H-transfer step from adsorbed CH3C(CH3)OH to the Rh(111) surface, CH3C(CH3)OH* → CH3C(CH3)O* + H*
functional: r²SCAN+rVV10//rev-vdW-DF2
remark: not checked against measurements; the slab's lower magnetic state isn't used
surface reaction energy ΔE, each adsorbate in its own cell: -0.36 eV

an isolated pair of neutral Li and In atoms, lowest electronic state found, relative to the separate atoms
functional: scalar-relativistic MP2
remark: not checked against measurements
interaction potential at an internuclear distance of 0.8 Å: 79.33 eV
interaction potential at an internuclear distance of 0.9 Å: 50.60 eV
interaction potential at an internuclear distance of 1 Å: 32.98 eV
interaction potential at an internuclear distance of 1.1 Å: 22.07 eV
interaction potential at an internuclear distance of 1.2 Å: 15.12 eV
interaction potential at an internuclear distance of 1.3 Å: 10.55 eV

aluminum nitride AlN, oxygen substitutional on nitrogen complexed with a nitrogen vacancy, most stable geometry for each charge state
functional: DFT-HSE06
remark: it may have changed its form; not checked against measurements
strain-induced shift in formation energy under +2% in-plane biaxial strain on (001), charge state q = 0: -155 meV

MoBr4 adsorbed on the Si-terminated Mo3Si(110) surface
functional: RPBE//rev-vdW-DF2
remark: the same calculation in rev-vdW-DF2 missed its lab check on binding energies
harmonic ΔG_ads at 200 °C, 10 Pa: -0.24 eV
harmonic ΔG_ads at 300 °C, 10 Pa: 0.06 eV
harmonic ΔG_ads at 400 °C, 10 Pa: 0.35 eV

bare Co(0001) surface, O atom (bonded to 3 Co of the surface; one of 3 alike) of reacted O3 (split into 3 × O (on Co)), adsorbed at a surface density of 1.19 × 10¹⁴ per cm²
functional: r²SCAN ΔSCF on r²SCAN+rVV10 geometries
remark: not checked against measurements; other products may be lower
ΔBE(O 1s) relative to O-bonded O in O3 gas, after adding the adsorbate-free surface work function Φ: -7.52 eV
initial-state contribution to the O 1s core-level shift relative to O bonded to O in gas-phase O3 (work function of the adsorbate-free surface added): -2.45 eV
ΔBE_final-state(O 1s) relative to O bonded to O in O3(g) after adding Φ of the adsorbate-free surface: -5.07 eV

wurtzite GaN co-doped with Zn (25% of cation sites) and Zr (25% of cation sites), fully relaxed, single Ga24Zn12Zr12N48 SQS, single domain
functional: DFT (LDA)
remark: not checked against measurements
piezoelectric tensor component e33: 3.04 C/m2
piezoelectric tensor component e31: -0.60 C/m2
piezoelectric tensor component e15: -0.29 C/m2
effective piezoelectric stress coefficient e31,f of a clamped film: -2.52 C/m2

Mo(110) surface with a 1/2 ML (2×1) oxygen overlayer in threefold sites, C atom (bonded to 3 C and Ru; one of 2 alike) of intact adsorbed tricarbonyl(2,3-dimethylbutadiene)ruthenium, adsorbed at a surface density of 0.89 × 10¹⁴ per cm²
functional: r²SCAN+rVV10
remark: at best metastable, as a reacted form is lower
C-C bond length (min): 1.41 Å
longest C–C bond length: 1.50 Å
C-Ru bond distance: 2.26 Å
vertical position with respect to the top non-H surface atom prior to adsorption: 3.2 Å

clean Si(001)-2×1, band of the bend of GeH bonded to three Si (2 modes per cell) at the reacting site after the step AsH3(g) → AsH2* + H* (at neighbouring atoms of two dimers in one row (bare Ge and bare Ge)), 2.4 nm² cell
functional: rev-vdW-DF2
remark: the product may have lower forms
intensity-weighted band center in the harmonic approximation: 532 cm^-1

non-crystalline In-Zn oxide of metal composition In:Zn = 1:3, O atom (bonded to 4 Zn; 2.67 Å from the defect) at an O vacancy holding one H (charge +1; as H on metal; the missing O was bonded to 2 In and 2 Zn; nearest metals Zn at 1.8 Å, In at 2.2 Å, In at 2.4 Å, Zn at 2.6 Å and Zn at 3.0 Å)
functional: DFT-r2SCAN
remark: not checked against measurements; a learned potential made the glass; without the cell's charged background, about 0.2 eV higher per unit of positive charge; with the core hole its sign may differ
ΔE_B(O 1s, initial state) with respect to the pristine-film O average: 0.55 eV
initial-state chemical shift of the O 1s XPS binding energy from the same atom's defect-free value: 0.16 eV

Zn-substituted m-phase Hf0.5Zr0.5O2 (P21/c) with a Zn cation fraction of 6.25% and a compensating O-vacancy fraction of 3.12%, fully relaxed Hf15Zr15Zn2O62 supercell, one special quasi-random structure
functional: r²SCAN+rVV10
direction-averaged clamped-strain static permittivity: 18.0
lowest principal static dielectric constant at constant strain: 15.2
intermediate principal value of the clamped static dielectric tensor: 18.8
maximum principal static dielectric constant, strain-clamped: 19.8

clean 2-layer Ge/Si(001)-2×1, reaction PH3(g) → PH2* + H* (dissociative adsorption) at the two atoms of one dimer (bare Ge and bare Ge), surface cell area 2.36 nm²
functional: rev-vdW-DF2//r²SCAN+rVV10
remark: r2SCAN+rVV10 missed its lab check on barriers
activation energy with respect to the adsorbed reactant: 0.98 eV
apparent activation energy (TS relative to the separated reactants): 0.13 eV
reverse activation energy: 1.31 eV

3-atom tungsten cluster supported on clean CoSi2(111) with Si-Co-Si trilayer termination, lowest-energy geometry found, no chemical reaction with the support
functional: r²SCAN+rVV10
remark: this method missed its lab check; rests on an intact structure that is metastable against reacting with the surface
binding energy per atom relative to isolated adatoms (positive = bound): -0.94 eV
binding energy of one atom to the rest of the adsorbed cluster, relative to an isolated adatom (positive if bound): -0.47 eV
formation energy per atom with respect to bulk metal: 1.56 eV
E_b = (E_slab + n E_atom − E_cluster/slab)/n: 6.79 eV

O-site F in TiN(111)/o-phase Hf0.5Zr0.5O2/TiN(111), orthorhombic Hf0.5Zr0.5O2 side of interface 2, 8.6 Å from the outer electrode plane, site with 2 Hf and 1 Zr nearest neighbors, sheet density 6.3×10¹³ cm⁻²
functional: DFT-r2SCAN
remark: one site in one model; far spins add noise; not checked against measurements
formation energy at the Fermi energy of the electrode, using F2 and O2 molecules as chemical potential references: 0.87 eV

amorphous SiO2 surface carrying 4.1 × 10¹⁴ OH/cm², band of the O-H stretch of hydrogen-bonded OH bonded to Si (the highest in wavenumber of 3 such; one mode per cell) at the reacting site after the step O-H* + SiMe3(NMe2) → O-SiMe2(NMe2)* + CH4, 1.5 nm² supercell
functional: DFT-PBEsol
remark: such values missed their lab check in r2SCAN+rVV10; one small patch, and a learned potential made the glass; the product may have lower forms
harmonic frequency ω: 3054 cm^-1

breakdown of RuO(OH) already adsorbed on ruthenium (10-11) into RuO* and OH*
functional: optB88-vdW//rev-vdW-DF2
remark: the same calculation in rev-vdW-DF2 missed its lab check
activation barrier relative to the adsorbed reactant: 0.66 eV

gas-phase dissociative electron attachment e⁻ + SiF2(NHtBu) → SiF2 + NHtBu⁻
functional: r²SCAN-D4//ωB97X-D3(BJ)
remark: not checked against measurements
thermodynamic threshold (T = 0 K): 1.86 eV

aqueous reaction Si(NHSiH3)F2-NHSiH3 + HF + H3O⁺ (Si–N cleavage, silicon nitride cluster model), reactants plus 3 explicit H2O, preformed etchant complex conc. 1 M, associative mechanism, alt. to lowest path found
functional: r²SCAN-D4/SMD//B3LYP-D4
remark: this method missed its lab check; ωB97M-V's Si-N barriers are far below those from measured etch rates
Gibbs free energy barrier at 25 °C (largest rise from the reactants or any preceding minimum): 48.5 kJ mol⁻¹

amorphous phase of In-Ga-Zn-O with 1:1:2 cation stoichiometry, O atom (bonded to 2 In, 1 Ga and 2 Zn; 3.29 Å from the defect) at an O vacancy holding one H (charge -1; as H on metal; the missing O was bonded to 2 Ga and 1 Zn; nearest metals In at 1.8 Å, Zn at 2.1 Å, Ga at 2.7 Å, In at 3.0 Å and Ga at 3.1 Å)
functional: DFT-r2SCAN
remark: not checked against measurements; a learned potential made the glass; it may ionize in a larger cell; metals trap two of the electrons, and in HSE06 such forms are almost never as stable as charge +1; without the cell's charged background, about 0.2 eV higher per unit of positive charge; with the core hole its sign may differ
ΔE_B(O 1s, initial state) with respect to the pristine-film O average: -0.59 eV
initial-state chemical shift of the O 1s XPS binding energy from the same atom's defect-free value: -0.58 eV

F-doped In2O3 (Ia-3, 9.5×10²⁰ cm⁻³, 2.08% of O sites substituted), without spin-orbit coupling, periodic arrangement of neutral dopant atoms, undoped bulk r2SCAN cell dimensions
functional: LAK on r²SCAN geometries
remark: not checked against measurements
number of free electrons per dopant atom: 1

Hf0.5Zr0.5O2 (polar orthorhombic, No. 29) doped with Lu and Ta on 6.25% and 6.25% of the cation sites respectively, fully relaxed Hf14Zr14Lu2Ta2O64 supercell, one special quasi-random structure
functional: DFT-PBEsol
remark: not checked against measurements
one third of the trace of the optical dielectric tensor: 5.35

anatase-phase TiO2 with 1 Sr substituted for Ti and 2 H inserted interstitially in a cell of 16 formula units, relaxed to zero stress, lowest-energy configuration sampled, SG C2, axes as in ideal anatase, a ≤ b
functional: PBEsol on r²SCAN+rVV10 geometries
remark: this method missed its lab check
optical dielectric constant along the a axis: 6.29
optical dielectric constant along the b axis: 6.29
high-frequency dielectric constant along c: 5.81

monoclinic intermetallic La3Ni4Ga2 (C2/m), structure optimized with r2SCAN, axes chosen so that a > c > b
functional: PBEsol + Boltzmann transport with a constant relaxation time
remark: the same calculation in r2SCAN missed its lab check on Hall coefficients for a constant mean free path
orientation-averaged normal Hall coefficient at 295 K (low field, negative for n-type conduction): 1.17 ×10⁻¹⁰ m³/C

hydroxylated monoclinic HfO2(-111), with 2.3 terminal OH and 2.3 bridging OH per nm², N atom (in C4H11HfN2; bonded to 2 C and Hf, and to Hf of the surface; N-C 1.46 to 1.48 Å, N-Hf 2.15 Å, N-surface Hf 2.27 Å) of the adsorbed product of the step O-Hf(NMe2)3* → O-Hf(NMe2)(NMeCH2)* + HNMe2 (earlier: Hf(NMe2)4 binds at O-H and loses NMe2 as HNMe2), coverage 0.76 per nm²
functional: HSE06 ΔSCF on r²SCAN+rVV10 geometries
remark: not checked against measurements; the product may have lower forms
N 1s XPS peak shift in binding energy, with N bonded to 2 C and one Hf in vapor-phase Hf(NMe2)4 set to zero: -0.08 eV

amorphous InGaZnO4, O atom (of a hydroxyl; neighbours Zn at 1.94 Å (which has 4 O), In at 2.09 Å (5 O); H at 0.972 Å; 0.97 Å from the defect) at interstitial H (charge +1; as a hydroxyl; nearest metals In at 2.6 Å, Ga at 2.7 Å, Zn at 2.7 Å, Zn at 2.8 Å and Ga at 3.0 Å)
functional: DFT-r2SCAN
remark: not checked against measurements; a learned potential made the glass; without the cell's charged background, about 0.2 eV higher per unit of positive charge; with the core hole its sign may differ
ΔE_B(O 1s, initial state) with respect to the pristine-film O average: 0.32 eV
initial-state chemical shift of the O 1s XPS binding energy from the same atom's defect-free value: 0.51 eV

chlorine occupying one sulfur site in a single layer of 2H-WS2 in vacuum with both in-plane lattice constants expanded by 4%
functional: r²SCAN+rVV10
remark: depends on the cell's size; a lower bound, as the guest's own compounds aren't counted; not checked against measurements
energy of formation when neutral, tungsten-rich, taking chlorine from Cl2 gas: -0.06 eV
energy of formation when neutral, sulfur-rich, taking chlorine from Cl2 gas: 1.13 eV

non-crystalline SiCN hydrogenated to 39 at.% H (cell formula Si36N22C28H54), one Ar atom
functional: transition-state theory on PBE0-D3(BJ) on r²SCAN+rVV10 geometries
remark: not checked against measurements; the glass is a bond-switching model; uncertain by an order of magnitude or more; a real film may be far more permeable; in some cells the top is approximate, as no saddle converged
dilute-gas permeability at 25 °C (log10 of the value in mol/(m s Pa), median of 5 cells): -24.1
dilute-gas permeability at 200 °C (log10 of the value in mol/(m s Pa), median of 5 cells): -20.4
dilute-gas permeability at 400 °C (log10 of the value in mol/(m s Pa), median of 5 cells): -18.5

AlN with 8.33% cation-site B doping in the layered-hexagonal (h-BN-type) phase, layers held planar, fully relaxed Al44B4N48 supercell, one special quasi-random structure
functional: DFT (LDA)
remark: the same calculation in HSE06 missed its lab check
calculated energy gap (counting any defect levels): 3.2 eV

dissociation of WO(NH2)2⁺ into WO(NH2)⁺ and NH2 in the gas phase
functional: ωB97M-V//ωB97X-D3(BJ)
remark: not checked against measurements; a ground state's spin is unsure
reaction energy for dissociation at 0 K: 5.19 eV

bare Si0.75Ge0.25(001)-2×1 surface, epitaxially strained to silicon (−1.0%), reaction P (adatom) + Si (top layer) → P (top layer) + Si (adatom) (an adatom's exchange into the top layer), surface cell area 2.36 nm²
functional: r²SCAN+rVV10
remark: not checked against measurements; one random arrangement of the alloy
forward reaction barrier, E_a,fwd: 1.22 eV
reverse activation energy: 1.00 eV
energetic span of the reaction path (largest rise from any state to a later one): 1.22 eV

an O vacancy holding one H in amorphous In-Ga-Zn oxide (In:Ga:Zn = 1:4:1), charge 0, with H bonded to Ga at 1.65 Å, Ga at 1.88 Å, and 2.63 Å from the nearest O
functional: DFT-r2SCAN
remark: a learned potential made the glass
Bader charge of H: -0.43 e

4H-SiC (P63mc), boron substitutional on carbon complexed with a hydrogen interstitial defect, most stable geometry for each charge state
functional: DD-r²SCAN
remark: the pair may not be bound; its two charges lie on unlike sites or axes; not checked against measurements
ε(2−/0) − E_v: 3.01 eV
pressure coefficient of the (0/-2) transition level relative to the valence band maximum: 7 meV/GPa
linear pressure coefficient of E_CBM − ε(0/-2): -4 meV/GPa

gaseous NiMe, name: methylnickel
functional: r²SCAN-D4//ωB97X-D3(BJ)
remark: not checked against measurements
VIE: 8.03 eV
ionization energy (adiabatic): 7.98 eV
electron affinity at the fixed neutral geometry: 0.55 eV